Calculated properties

formula	symmetry	system	functional	remark	result	experiment
TiTaAlC	P-6m2	B substituting for C, 1 in 8	HISS	-	density of states within about 0.4 eV of the Fermi level 0.224 states/eV per atom	-
YbNi2P2	Fmmm	-	HISS	-	volume 13.7 Å³ per atom	-
μ-Ta₆Co₇	-	Ni_Co (6-fold site), substituted fraction x = 1/28	r2SCAN+rVV10	-	substitution energy -0.26 eV	-
copper aluminum selenide CuAlSe₂	R3m	(112̄0) slab, 11.9 Å slab	r2SCAN+rVV10	-	electron affinity 4.17 eV	-
In5GaTeSe5	Cm	sheet, 2 layers	HISS	doubtful	electron affinity 4.17 eV	-
YSc₂Al₆ intermetallic	P6/mmm	(101̄0) slab, 20.1 Å slab	SG4	doubtful: it includes the strain energy of another functional's geometry	surface energy 1.46 J/m²	-
MnFeNi₂ intermetallic	Pmmm	-	PET-OMat-S (machine-learned potential)	not the ground state; doubtful: it relaxed to a cell whose proportions differ from the given one's by over 8%	volume 11.7 Å³ per atom	-
magnesium silver aluminum sulfide Mg₂AgAlS₄	I4̄2m	-	MACE-MPA-0 (machine-learned potential)	-	elastic constant C44 27.27 GPa; Poisson's ratio (Hill average) 0.357; longitudinal speed of sound in a polycrystal 5.357 km/s; transverse speed of sound in a polycrystal 2.524 km/s; elastic Debye temperature 300.0 K	-
CoCuSnBi intermetallic	P3m1	(112̄0) slab, 8.1 Å slab	BEEF-vdW	-	density of states within about 0.2 eV of the Fermi level 0.884 states/eV per atom	-
NaGeP	P6₃mc	(112̄0) slab, 3.6 Å slab	DFT (LDA)	-	electron affinity 2.90 eV	-
V₅Cr₄Ni intermetallic	P4/mmm	(101) slab, 8.5 Å slab	hybrid DFT (HSE06)	-	calculated band gap 0.00 eV	-
Pr₂Fe₂O₃Se₂	I4/mmm	-	PBEsol+SOC	-	calculated band gap 0.00 eV	-
CrPt	P4/mmm	-	r2SCAN-L	-	density of states within about 0.4 eV of the Fermi level 1.028 states/eV per atom; spin polarisation near the Fermi level 30.90 %; largest spin moment on one atom 0.987 μB	CrPt (CuAuI type, P4/mmm): ordered moment = 2.24 μB (for Cr, 300 K, atomically ordered)
Ba₂SrAg₆ intermetallic	P6/mmm	-	PET-OMat-S (machine-learned potential)	-	formation energy -0.30 eV per atom	-
Al₂S₂Se	C2/m	2D sheet, 4 layers thick	HSE06+D3	-	calculated smallest direct gap 3.210 eV; hole mass (harmonic mean over directions) 0.407 m_e	-
Mg₆PtIn₂ intermetallic	P31m	Ga_In, substituted fraction x = 1/12	HSEsol	-	density of states within about 0.4 eV of the Fermi level 0.311 states/eV per atom	-
TaSi2	P3212	Ru substituting for Si, 1 in 18	HISS	-	density of states within about 0.4 eV of the Fermi level 0.278 states/eV per atom	-
Hg₂Zn₂S₃Se	Cm	(010) slab, 6.0 Å slab	DFT (r2SCAN)	-	surface energy 0.32 J/m²	-
Co₃PtPd₂ intermetallic	-	(100) thin film, around 11 Å in thickness, indices relative to the ordered structure's axes, outermost Pd exchanged for Ir	DFT (r2SCAN)	-	calculated band gap 0.00 eV	-
Pb₂Sn₆Se₇S	Cm	-	r2SCAN+rVV10	-	formation energy -0.51 eV per atom	-
chromium aluminum carbide Cr₂AlC	R3m	-	PBEsol+DMFT	-	largest lasting moment of a d shell in the paramagnet 0.356 μB; largest instantaneous moment of a d shell 1.925 μB; mass enhancement of the quasiparticles 1.336	-
Ag₅AuCu₁₀ intermetallic	Immm	-	EAM (force field)	-	transverse speed of sound in a polycrystal 1.422 km/s; elastic Debye temperature 198.3 K	-
rubidium sodium arsenide RbNa₅As₂	Immm	(010) slab, 8.9 Å slab	hybrid DFT (HSE06)	-	electron affinity 2.18 eV	-
SrIr2Ge2	I4/mmm	Ru substituting for Ir, 1 in 10	DFT (r2SCAN)	-	substitution energy 0.19 eV	-
nickel gold indium antimonide Ni₂AuInSb	P3m1	-	r2SCAN+rVV10	-	calculated band gap 0.00 eV	-
Ga₅AlAs₂Sb₄	Pm	-	DFT-PBEsol	-	formation energy -0.17 eV per atom	-
B2 RuAl	-	Ta_Ru, substituted fraction x = 1/16	r2SCAN+SOC	-	density of states within about 0.4 eV of the Fermi level 0.573 states/eV per atom	-
In₂AlPAs₂	I4̄m2	(100) slab, 8.3 Å slab	TPSS	-	ionization potential 5.12 eV	-
CoPd₃ intermetallic	P4/mmm	-	HSE12s	-	net magnetic moment 0.75 μB per atom	CoPd3 (phase not stated): saturation moment per atom = 0.84 μB
vanadium oxide VO	R3̄m	(112̄0) slab, 5.3 Å slab	DFT-PBEsol	doubtful	surface energy 1.46 J/m²	-
hafnium selenide HfSe₃	P2₁/m	Be_Se (site 3 of 3), substituted fraction x = 1/24	HSE06+D3(BJ)	-	calculated gap between filled and empty levels 0.000 eV	-
cesium lithium tin chloride CsLiSnCl₆	P312	(112̄0) slab, 13.0 Å slab	SCAN+rVV10	-	electron affinity 4.67 eV	-